DFT results

[rev-vdW-DF2//r²SCAN+rVV10] Si(110):H with one Si–H bond per top-layer atom, reaction Si-H* + HfCl4 → Si-Cl* + HfHCl3, in-plane cell area 1.25 nm² (remark: not checked against measurements): energy change of reaction from isolated reactants to adsorbed products = 0.71 eV, reaction energy between isolated reactants and isolated products = 1.13 eV, energy of desorption of the volatile product = 0.41 eV
[rev-vdW-DF2//r²SCAN+rVV10] W(110) with a (2×1) array of threefold-coordinated O adatoms at a coverage of 0.5 ML, reaction RuCp2 → Ru(C5H5)* + C5H5* (RuCp2 = bis(cyclopentadienyl)ruthenium), in-plane cell area 1.13 nm² (remark: not checked against measurements): reaction energy to the adsorbed products relative to the separated reactants (annealed surface) = -0.28 eV
[HSE06-D3(BJ)//r²SCAN+rVV10] Ge(100)-(2×1):H with one H per dimer atom, reaction MoOCl4 → MoOCl3* + Cl*, in-plane cell area 1.28 nm² (remark: not checked against measurements): energy change of reaction from isolated reactants to adsorbed products = -0.49 eV
[optB88-vdW//r²SCAN+rVV10] bare TiN(100) slab, reaction GaMe3 → GaMe2* + Me* (GaMe3 = trimethylgallium) at a full inhibitor layer of aniline (bound by aniline → C6H6N* + ½ H2; 4.5 per nm²), less one molecule per cell,, in-plane cell area 1.78 nm² (remark: not checked against measurements): energy change of reaction from isolated reactants to adsorbed products = -0.33 eV
[rev-vdW-DF2//r²SCAN+rVV10] amorphous HfO2 with 6.7 OH per nm², reaction O-H* + SiCl4 → O-SiCl3* + HCl, 1.19 nm² cell (remark: not checked against measurements; one patch of a glass that a learned potential made): energy change of reaction from isolated reactants to adsorbed products = -1.00 eV, reaction energy between isolated reactants and isolated products = -0.73 eV, energy of desorption of the volatile product = 0.27 eV
[optB88-vdW//r²SCAN+rVV10] OH-covered wurtzite CoO(0001) (5.7 bridging OH/nm²) as a model for the native oxide on Co, reaction [C4H9O3P]H* + MoCl5 → [C4H9O3P]MoCl4* + HCl at a full inhibitor layer of butylphosphonic acid (bound by BuPO3H2 → PC4H10O3* + H*; 2.8 per nm²), in-plane cell area 1.40 nm² (remark: not checked against measurements; a chelated product may be lower; this method nearly closes the oxide's gap): energy change of reaction from isolated reactants to adsorbed products = -1.38 eV
[optB88-vdW//r²SCAN+rVV10] clean Co(0001), reaction Co(CO)3(NO) → Co(CO)2(NO)* + CO*, in-plane cell area 0.84 nm² (remark: not checked against measurements): energy change of reaction from isolated reactants to adsorbed products = -2.52 eV
[rev-vdW-DF2//r²SCAN+rVV10] fully H-covered 4H-SiC(0001) with one adatom on each top Si site, reaction Si-H* + MoF6 → Si-F* + MoHF5, in-plane cell area 0.98 nm² (remark: not checked against measurements; on the hexagonally stacked one of this polytype's two terraces): energy change of reaction from isolated reactants to adsorbed products = -0.26 eV, reaction energy between isolated reactants and isolated products = 0.03 eV, energy of desorption of the volatile product = 0.29 eV